Computed values

formula, symmetry, method, calculated E_g [eV]
gold trichloride, "P2₁/c, #14", evGW0@r²SCAN, 3.31
Rh2B3, P63/mmc, PBEsol+DMFT, 0.00